[r2SCAN+U] PbCu2MnCl6 (R-3): net magnetization = 0.00 Bohr magnetons per atom
[DFT (r2SCAN)] K3Np2O5F2 (I4/mmm): total spin magnetization with SOC = 4.71 μB per formula unit
[DFT (r2SCAN)] Zr3Mn8Zn (P3m1) (remark: metallic, and in good metals electrons carry most of the heat): K/G = 1.30, speed of longitudinal sound waves = 4.82 km/s, shear wave velocity = 2.97 km/s, Debye sound velocity vD = 3.27 km/s, θD = 387 K, κ_min = 0.94 W/m-K
[DFT (r2SCAN)] VNiSb (P4/nmm): mean atoms-in-molecules (AIM) charge on V = 0.79 e, mean atoms-in-molecules (AIM) charge on Ni = -0.51 e, mean atoms-in-molecules (AIM) charge on Sb = -0.28 e
[DFT (r2SCAN)] Sc2HfZrO (P4/mmm): volume-normalised absorption cross-section of a small spherical particle in water over 400–700 nm = 19 μm²/μm³, volume-normalised absorption cross-section of a small spherical particle in water over 700–1350 nm = 5.7 μm²/μm³
[r2SCAN shifted to the HSE06 gap + SOC] Cs2AcBiS4 (P2/m): refractive index approximately perpendicular to (001) at a wavelength of 589 nm = 2.56, principal refractive index at 589 nm (4° from a) = 2.74, refractive index for 589 nm light polarised parallel to the b-axis = 2.86
[DFT (r2SCAN)] Sc7Hf (Fm-3m): ħω_p (intraband, unscreened) = 2.82 eV, lowest plasmon frequency = 7.61 eV, LSPR quality factor −ε′/ε″ (λ = 633 nm) = 0.37, fraction of incident sunlight absorbed by an opaque specimen = 43 %, visible light transmission (VLT) through a 10 nm film = 38 %, average imaginary part of the interband relative permittivity (800–2500 nm) = 31
[DFT (r2SCAN)] Ti14TaNb (Amm2): average atomic basin volume of titanium from Bader analysis = 16.2 Å3, average atomic basin volume of tantalum from Bader analysis = 28.7 Å3, average atomic basin volume of niobium from Bader analysis = 25.0 Å3
[DFT (r2SCAN)] KLi4NbO5 (P-1): energy separation between the two highest valence bands = 0.03 eV
[DFT (r2SCAN)] RuO(PO4) (C2/c): ΔE to next VB (same spin) = 0.00 eV
[DFT (r2SCAN)] Ta3PdN (Cmcm): average atomic basin volume of tantalum from Bader analysis = 14.6 Å3, average atomic basin volume of palladium from Bader analysis = 19.4 Å3, average atomic basin volume of nitrogen from Bader analysis = 9.8 Å3
[DFT (r2SCAN)] Hf2Cu2Ga3 (Cmcm): ρ × λ (worst axis) = 43.8 ×10⁻¹⁶ Ω m²
[DFT (r2SCAN)] TbAl2 (Fd-3m): occupation n_5d per Tb atom = 2.3, normalized first moment of the occupied Tb 5d projected density of states about EF = -1.87 eV, occupation n_3p per Al atom = 2.2, normalized first moment of the occupied Al 3p projected density of states about EF = -3.04 eV
[DFT (r2SCAN)] CrMnIr6 (P4/mmm): elastic stiffness C11 = 602 GPa, elastic stiffness C12 = 106 GPa, elastic stiffness C13 = 209 GPa, elastic stiffness C33 = 508 GPa, elastic stiffness C44 = 250 GPa, elastic stiffness C66 = 148 GPa
[r2SCAN+rVV10 shifted to the HSE06 gap] Pb2YUS6 (R3): calculated absorption onset energy minus bandgap = 0.28 eV, optical absorption edge at 10 μm⁻¹ (direct transitions only) = 2.68 eV, optical absorption coefficient for vertical transitions at a wavelength of 589 nm = 0.00 per μm, ideal solar cell efficiency for a 0.5 μm thick absorber with direct absorption only = 11.8 %
[DFT (r2SCAN)] Th2Cu4GaSi3 (P-4m2): average atomic basin volume of thorium from Bader analysis = 21.6 Å3, average atomic basin volume of copper from Bader analysis = 14.2 Å3, average atomic basin volume of gallium from Bader analysis = 15.6 Å3, average atomic basin volume of silicon from Bader analysis = 17.3 Å3